{"compound": "YAgZn", "space_group": "P6_3/mmc", "method": "DFT (r2SCAN)", "mean Bader charge (Y) [e]": 1.66, "mean Bader charge (Ag) [e]": -1.15, "mean Bader charge (Zn) [e]": -0.52}